Computed values

[DFT (r2SCAN)] TlBr2I [P63/mmc]: average electron effective mass = 0.85 m₀
[TPSS] Zn3BeTe3S [R3m, #160]: average electron effective mass = 0.25 m₀
[LAK] Pt2Si3 [P63/mmc]: density of states N(E) averaged over approximately E_F ± 0.2 eV = 0.246 states/eV per atom
[DFT (r2SCAN)] Sn3Au2In2 [I4/mmm, #139]: density of states N(E) averaged over approximately E_F ± 0.2 eV = 0.385 states/eV per atom
[DFT (r2SCAN)] NaSbV4O12 [P-1, #2]: theoretical band gap E_g = 1.48 eV
[r²SCAN+D3(BJ)] PtZrSe4 [P2/m, #10]: ΔE_f = -0.91 eV per atom
[DFT-PBEsol] ULa6O12 [R-3, #148]: total (electronic + ionic) dielectric constant = 17.6
[LAK] GaAg2PdSc4 [R-3m, #166]: theoretical band gap E_g = 0.00 eV
[DFT-PBEsol] Pd3FePt4 [P4/mmm]: K_0 = 241 GPa
[DFT-PBEsol] Bi2Si3O9 [P6_3/m, #176]: average volume per atom = 13.7 Å^3/atom
[optB88-vdW] V6ZrHfGe4 [Amm2, #38] (remark: doubtful: it includes the strain energy of another functional's geometry): ΔE_f = -0.36 eV per atom
[DFT-PBEsol] CoV5Ge2 [P-4m2, #115]: ΔE_f = -0.39 eV per atom